Computed values

r2SCAN run on monoclinic AlCu (110) [P21/m, No. 11], Al-terminated, with Al and 2 Cu beneath finished: work function = 4.27 eV